DFT results

| Formula | Symmetry | System | Functional | Remark | Result |
|---|---|---|---|---|---|
| TiN(001)/a-HfO2/TiN(001) stack with 5.2 extra O atoms per nm² | - | Hf atom (bonded to 6 O at 2.03 to 2.38 Å and 1 Cl at 2.64 Å; bonded to the added Cl; 3.5 Å into the amorphous HfO2 from the electrode's outer plane) at interstitial Cl (2.3 Å into the amorphous HfO2 from the electrode's outer plane) in a stack | r²SCAN ΔSCF | atoms' shifts narrowly missed their lab check; one small model of the interface; the stack has a lower, rebuilt form; includes a wider rearrangement of the stack; the frozen core made Hf's shifts 21% too large in test molecules | core-level Hf 4f binding-energy shift (relative to the same atom without the defect) -0.35 eV |
| BH adsorbed on W(110) | - | - | rev-vdW-DF2 | - | shortest bond from adsorbate B to surface W 2.18 Å; B-H bond length within the adsorbate 1.21 Å |
| free pair of neutral fluorine and cadmium atoms | - | head-on impact, CM-frame energies, lowest electronic state obtained | scalar-relativistic Hartree-Fock | not checked against measurements | distance of closest approach (at 1 eV) 1.608 Å; distance of closest approach (at 3 eV) 1.526 Å; distance of closest approach (at 10 eV) 1.371 Å; distance of closest approach (at 30 eV) 1.176 Å; distance of closest approach (at 100 eV) 0.917 Å; distance of closest approach (at 300 eV) 0.688 Å |
| H_fcc/Ru(0001) at θ_H = 1 | - | C atom (in C2H7N, which has no bond to the surface; bonded to 3 H and N; one of 2 alike) of reacted Sn(NMe2)4 (split into C6H18N3Sn (on Ru) and C2H7N (with H from the slab, with no bond to the surface)), surface concentration Γ = 0.99 nm⁻² | PBEsol ΔSCF on r²SCAN+rVV10 geometries | its lab check passed, but had no case like this; other products may be lower; a charge-transfer final state, so the main line may lie higher | core-level C 1s binding energy (from the Fermi level, calibrated to one measured line) 285.34 eV |
| Pd adatom on free-standing single-layer hexagonal BN with a four-atom vacancy (one N plus its three nearest neighbours) whose 6 rim atoms are singly H-terminated | - | at its landing site | r²SCAN+rVV10 | - | Bader charge of Pd 0.02 e; Hirshfeld moment of Pd 0.00 μB; net spin moment 0 μB; shortest Pd-N distance 2.17 Å; shortest Pd-B distance 2.33 Å |
| the gas-phase dissociative ionization e⁻ + CF3NF2 → NF2CF2 + F⁺ + 2 e⁻ | - | parent molecule: pentafluoromethylamine | CCSD(T)//ωB97X-D3(BJ) | - | thermochemical threshold energy at 0 K 22.73 eV |
| dissociative electron ionisation of an isolated RuBr2(CO)3 molecule into RuBr(CO)3⁺, atomic bromine and 2 outgoing electrons | - | - | r²SCAN-D4//ωB97X-D3(BJ) | not checked against measurements | thermochemical threshold energy at 0 K 10.59 eV |
| Si30C10O55H30 model of organosilicate glass (SiCOH) with a methyl-to-silicon ratio of 1:3 | - | reaction Si-O + HF → Si-F + H-O of one molecule with one Si-O bond, single typical site: bond length 1.61 Å, Si under attack with 4 O neighbors, departing O with 2 Si neighbors and a bond angle of 132° | r²SCAN on r²SCAN+rVV10 geometries | not checked against measurements; the glass is a bond-switching model | energy of the molecule beside the bond before it reacts (relative to the free gas and the empty glass) -0.34 eV |
| C3H4N2 binding to [Bi(H2O)8]³⁺ in water (giving [Bi(C3H4N2)(H2O)7]³⁺ + H2O) | - | ligand, in any protonation state: imidazole | ωB97M-V/SMD//B3LYP-D4 with no outer waters | this method missed its lab check; the method's mean absolute error on like measurements is 8.1 log units | log10 of the binding constant at 25 °C 3.4; standard Gibbs energy of reaction at 25 °C -19.7 kJ/mol |
| RhCp(CO) adsorbed on Al/Rh-terminated RhAl(110) | - | - | rev-vdW-DF2 | this method missed its lab check | formation energy (against Rh(s), CH4(g), H2O(g) and H2(g)) 5.98 eV |
| C2H4 adsorbed on fluorinated monoclinic HfO2(-111), with 18.3 F per nm² | - | coverage 0.76 per nm², intact | rev-vdW-DF2//r²SCAN+rVV10 | not checked against measurements; the surface is metastable, as it has a lower form | adsorption energy (negative if bound) -0.32 eV |
| gaseous FeF2(CO)4 | - | name: tetracarbonyldifluoroiron | binary-encounter-Bethe (BEB) theory on Hartree-Fock orbitals with an ωB97M-V threshold | not checked against measurements; Hartree-Fock's electronic state may differ from DFT's; a ground state's spin is unsure | total electron-impact ionization cross section at 70 eV 13.5 Å²; total electron-impact ionization cross section at 100 eV 14.5 Å²; total electron-impact ionization cross section at 200 eV 13.3 Å²; total electron-impact ionization cross section at 500 eV 8.83 Å²; total electron-impact ionization cross section at 1000 eV 5.64 Å² |
| amorphous 4:1:1 indium-gallium-zinc oxide | - | O atom (neighbours Zn at 1.98 Å (which has 5 O), In at 2.13 Å (4 O), In at 2.16 Å (6 O), In at 2.22 Å (6 O); 2.96 Å from the defect) at an O vacancy (charge 0; the missing O was bonded to 2 In, 1 Ga and 1 Zn; nearest metals Ga at 1.3 Å, In at 2.0 Å, In at 2.4 Å, Zn at 2.5 Å and In at 3.5 Å), broadened by 1 eV, energy scale aligned to the experimental peak of ZnO | LAK with a full core hole on r²SCAN geometries | not checked against measurements; a learned potential made the glass | peak cross-section of the O K-edge absorption (1st of 5 peaks) 0.69 Mb; peak cross-section of the O K-edge absorption (2nd of 5 peaks) 0.84 Mb; peak cross-section of the O K-edge absorption (3rd of 5 peaks) 0.75 Mb; peak cross-section of the O K-edge absorption (4th of 5 peaks) 0.64 Mb; peak cross-section of the O K-edge absorption (5th of 5 peaks) 0.48 Mb |
| MoO2Cl2 on a TiN(111) slab whose next N layer is fully exchanged for O | - | molecularly adsorbed at 1.08 per nm² | rev-vdW-DF2 | an idealized termination; a bond of the surface opens | shortest bond from adsorbate O to surface Ti 1.87 Å |
| an O vacancy with added N near the interface of amorphous Al2O3 on amorphous InGaZn4O7 | - | 0.2 Å into the amorphous InGaZn4O7 from interface 2 | HISS | one site in one model; a lower structure may be missing; includes a wider rearrangement of the stack; not checked against measurements | binding energy (positive if bound) relative to a free N atom (Fermi level at the VBM of amorphous InGaZn4O7) 5.30 eV; binding energy (positive if bound) relative to a free N atom (Fermi level at mid-gap of amorphous InGaZn4O7) 3.60 eV |
| the gas-phase dissociation CH2SiH3⁺ (rearranged) → SiH3CH + H⁺ | - | parent molecule: silylmethyl radical | ωB97M-V//ωB97X-D3(BJ) | not checked against measurements | dissociation energy at 0 K 10.97 eV |
| amorphous In-Zn oxide (In:Zn = 1:3) | - | O atom (bonded to 1 In and 4 Zn; 3.32 Å from the defect) at an O vacancy holding one H (charge +1; as H on metal; the missing O was bonded to 1 In and 3 Zn; nearest metals Zn at 1.9 Å, Zn at 2.0 Å, In at 2.3 Å, Zn at 2.4 Å and Zn at 3.1 Å) | LAK on r²SCAN geometries | such values missed their lab check; a learned potential made the glass | quadrupole coupling C_Q of ¹⁷O 2.32 MHz |
| gaseous SiF4(PMe3) | - | name: tetrafluoro(trimethylphosphine)silicon | binary-encounter-Bethe (BEB) theory on Hartree-Fock orbitals with an ωB97M-V threshold | not checked against measurements | total electron-impact ionization cross section at 10 eV 0.00501 Å²; total electron-impact ionization cross section at 12 eV 0.258 Å²; total electron-impact ionization cross section at 15 eV 0.769 Å²; total electron-impact ionization cross section at 20 eV 3.18 Å²; total electron-impact ionization cross section at 30 eV 8.63 Å²; total electron-impact ionization cross section at 50 eV 14.1 Å² |
| GaN (wurtzite), Lu content 8.33% of cation sites | - | (0001)-oriented film at -2% biaxial strain, single Ga44Lu4N48 special quasirandom structure, lowest unconstrained polarization-switching path found for 48 formula units | HSE06 on r²SCAN+rVV10 geometries | not checked against measurements | switching barrier 105.2 meV per formula unit |
| formation of TiCl* and an adsorbed chlorine atom from TiCl2* on silicon-terminated C49-type TiSi2(021) (Miller indices for a < c < b) | - | - | optB88-vdW//rev-vdW-DF2 | this method puts whole depositions too far uphill | reaction energy (each species adsorbed separately) -0.30 eV |
| amorphous InGaZnO4 of low density (5.24 g/cm³) | - | Ga atom (bonded to 4 O; to 5 O without the defect; 2.85 Å from the defect) at an O vacancy holding two H (charge +2; as one H on metal and a hydroxyl; the missing O was bonded to 2 In and 1 Ga; nearest metals Ga at 1.8 Å, In at 2.3 Å, In at 2.4 Å, Ga at 3.2 Å and In at 3.4 Å) | DFT (r2SCAN) | not checked against measurements; a learned potential made the glass; without the cell's charged background, about 0.2 eV higher per unit of positive charge; with the core hole its sign may differ | initial-state Ga 1s binding-energy shift (relative to its element's mean in the defect-free film) 0.10 eV; initial-state Ga 1s binding-energy shift (relative to the same atom without the defect) 0.48 eV |
| appearance of Cl⁺ from gaseous CClBrI under electron impact (co-products: CBrI + 2 e⁻) | - | - | r²SCAN-D4//ωB97X-D3(BJ) | not checked against measurements | thermochemical threshold energy at 0 K 16.19 eV |
| gaseous NiMe2 | - | name: dimethylnickel | CCSD(T)//ωB97X-D3(BJ) | not checked against measurements | anion vertical detachment energy 1.77 eV |
| ruthenium monoaluminide | Pm-3m | (110) surface plane, Al site 2.10 Å under the highest surface atom, optimized 1×1 slab, 16.9 Å thick, cut between layers with spacing d = 2.11 Å, Ru + Al termination at both top and bottom | DFT (r2SCAN) | r2SCAN probably overstates the clean faces' magnetism | outward displacement from the bulk site -0.01 Å; lateral displacement from the bulk site 0.00 Å; Bader charge 2.07 e; shortest Al-Ru distance 2.579 Å; atomic magnetic moment 0.01 μB |
| CoCp2 adsorbed on bare α-Al2O3(0001) | - | molecularly adsorbed at 0.73 per nm² | r²SCAN+rVV10 | partly dissociated, with a bond stretched by over 18%; a dense layer's value rather than a lone molecule's | shortest bond from adsorbate Co to surface O 2.01 Å; shortest bond from adsorbate C to surface Al 2.07 Å; largest change in Co-C bond length on adsorption 2.077 Å; largest change in C-C bond length on adsorption 0.050 Å |
| InP(110) + 10.9 Cl/nm² (adsorbed on the bare surface) | - | removal of one surface atom as PCl3(g), lateral cell area of 1.47 nm² | HSE06//r²SCAN+rVV10 | not checked against measurements; a rebuilt layer, which a real surface needn't reach; an upper bound | removal energy (at the easiest site found, with any ligands taken from the surface) 1.65 eV |
| P42/nmc-phase ZrO2 with 3.12% O-site vacancies left uncompensated | - | epitaxially constrained to the polar phase's -2% biaxially strained (001) plane, in its own most stable orientation, Zr32O62 cell | DFT-LDA | the same calculation in r2SCAN+rVV10 missed its lab check | mean static permittivity (at fixed strain) 36.6; static permittivity normal to the film (at fixed strain, with its fourfold axis in the film's plane) 47.1; lowest principal static permittivity (at fixed strain) 20.5; middle principal static permittivity (at fixed strain) 42.0; highest principal static permittivity (at fixed strain) 47.3 |
| the gas-phase reaction BH2(OiPr) → BH3 + Me2CO | - | - | ωB97M-V//PBE0-D3(BJ) | not checked against measurements | reaction enthalpy at 298 K 204.2 kJ/mol; Gibbs energy of reaction at 298 K and 1 bar 157 kJ/mol; Gibbs energy of reaction at 500 K and 1 bar 125 kJ/mol; Gibbs energy of reaction at 700 K and 1 bar 93 kJ/mol |
| SiCl4 adsorbed on dried amorphous SiO2, with strained, exposed Si and 1.4 free OH per nm² | - | coverage 0.69 per nm², intact | RPA@PBEsol//r²SCAN+rVV10 | not checked against measurements; one small patch, and a learned potential made the glass; the surface is metastable, as it has a lower form; at best metastable, as a reacted form is lower in r2SCAN+rVV10 | adsorption energy (negative if bound) -0.38 eV |
| BHI_ads on copper (111) | - | - | optB88-vdW//rev-vdW-DF2 | the same calculation in rev-vdW-DF2 missed its lab check; some starts fell apart, so it may be short-lived | formation energy (against BH3(g), HI(g) and H2(g)) -1.54 eV |
| InN | P63mc | N vacancy at the I2 stacking fault on (0001), charge +1 | PBEsol on r²SCAN geometries | not checked against measurements | segregation energy (on the site nearest the fault plane, negative if bound, from the side of the polar fault on which the guest's energy is lower) 0.061 eV; segregation energy (on the lowest site near the fault, negative if bound, from the side of the polar fault on which the guest's energy is lower) 0.014 eV |
| monoclinic ZrO2(-111), hydroxylated (4.5 bridging OH per nm²) | - | reaction O-H* + MoOF4 → O-MoF4(OH)*, lateral cell area: 1.33 nm² | HSE06-D3(BJ)//r²SCAN+rVV10 | r2SCAN+rVV10 missed its lab check on barriers; other bonds change too | transition-state energy (relative to the separated reactants) -1.45 eV |